r2SCAN predicts that a phosphorus–titanium defect pair (P_Si–Ti_Si) in β-silicon nitride (charge -2, C1 symmetry) has a bond length P-N (the shortest at the defect) of 1.660 Å and a net spin moment of 1 μB.